First-principles data

When an isolated neutral Ag–Os atom pair (lowest state found, referenced to the free atoms) is calculated with scalar-relativistic LDA (remark: not checked against measurements; lacks spin-orbit coupling, which matters here), the interaction energy at a separation of 1.8 Å is 4.892 eV, the interaction energy at a separation of 2 Å is 0.288 eV, the interaction energy at a separation of 2.2 Å is -1.576 eV and the interaction energy at a separation of 2.4 Å is -2.148 eV. When hydrolytic cleavage of the scandium–oxygen bond of the Sc2O3 model compound Sc(OH)2(H2O)-OSc(OH)2(H2O) by H3O⁺ in aqueous acid (explicit solvation by 3 extra waters, 1 molar etchant, hydrolytic mechanism) is calculated with ωB97M-V/SMD//B3LYP-D4 (remark: this method missed its lab check; the change with temperature is unreliable; the metal has fewer neighbors than in many solids, so may react far more easily than its film; the metal may hold too few waters; ωB97M-V's barriers on metals are below measured ones; forms with a further bridge, which can be much lower, were left out), the ΔG‡ at 80 °C (maximum rise in G from the reactants or any prior minimum) is 67.9 kJ mol⁻¹, the base-10 logarithm of the per-bond Eyring rate in s⁻¹ at 80 °C and an etchant concentration of 1 mol L⁻¹ is 2.8, the ΔG‡ at 160 °C (maximum rise in G from the reactants or any prior minimum) is 73.0 kJ mol⁻¹ and the base-10 logarithm of the per-bond Eyring rate in s⁻¹ at 160 °C and an etchant concentration of 1 mol L⁻¹ is 4.2.